Computed values

compound; case; method; remark; result
RuCp2 adsorbed on fluorinated monoclinic HfO2(-111), with 18.3 F per nm²; intact molecule, surface coverage 0.76 nm^-2; RPA@PBEsol//r²SCAN+rVV10; "not checked against measurements; the surface is metastable, as it has a lower form"; adsorption energy (negative if bound) -0.48 eV
low-density amorphous InGaZnO4 (5.24 g/cm³); "In atom (bonded to 5 O; 2.72 Å from the defect) at an O vacancy holding two H (charge +2; as one H on metal and a hydroxyl; the missing O was bonded to 2 In and 2 Zn; nearest metals Zn at 1.9 Å, Zn at 2.0 Å, In at 2.3 Å, In at 2.7 Å and Ga at 3.5 Å)"; r²SCAN; "such values missed their lab check, which had only other elements; a learned potential made the glass"; "quadrupole coupling C_Q of ¹¹⁵In 255 MHz; field-gradient asymmetry η 0.80"
near-interfacial V_O in an amorphous Al2O3/InGaZn4O7 bilayer, both layers amorphous; 0.1 Å into the amorphous Al2O3 from interface 1, total charge +2, reaction: H in the O vacancy + H on a nearby anion → the vacancy + H2; HISS; "one path at one site in one model; an end point may not be fully relaxed; the path dips below its start; not checked against measurements"; reaction energy (final less initial state) 0.16 eV
the reaction MoHOCl2* → MoOCl2* + H* on Mo(110); -; rev-vdW-DF2; "this method missed its lab check; a pose with a barely broken bond is lower; only an estimate, as no saddle converged"; activation barrier from the adsorbed reactant 0.08 eV
the gas-phase reaction SnH2F2 → SnHF2 + H; -; ωB97M(2)//PBE0-D3(BJ); -; bond dissociation enthalpy at 298 K 307.4 kJ/mol
interstitial O in a stack of amorphous HfO2 between TiN(001) electrodes; 1.9 Å from the electrode's outer plane at interface 2, 8.6×10¹³ per cm²; HSE; "one site in one model; the defect moves or rebonds away from this site; includes a wider rearrangement of the stack; only its sign was checked against measurements"; shift of the electron barrier (positive if the effective work function rises) 0.54 eV
aqueous deprotonation reaction [Ti(OH)3(H2O)3]⁺ → [Ti(OH)4(H2O)2] + H⁺; -; ωB97M-V/C-PCM//B3LYP-D4 with no outer waters and a literature proton hydration energy; the same calculation in ωB97M-V/SMD missed its lab check; pKa at 25 °C 0.6
bare ruthenium(0001); reaction Si(nPr)Cl3 → SiC3H7* + Cl* + Cl* + Cl* (Si(nPr)Cl3 = trichloro(propyl)silane), lateral cell area 1.01 nm², under 10 Pa of gas; transition-state theory on rev-vdW-DF2//r²SCAN+rVV10; "this method missed its lab check on sticking probabilities; with estimated vibrations"; "log10 of the net rate per site in s⁻¹, ignoring competing reactions (150 °C) 1.5; log10 of the net rate per site in s⁻¹, ignoring competing reactions (250 °C) 1.0; log10 of the net rate per site in s⁻¹, ignoring competing reactions (350 °C) 0.7; log10 of the net rate per site in s⁻¹, ignoring competing reactions (450 °C) 0.5"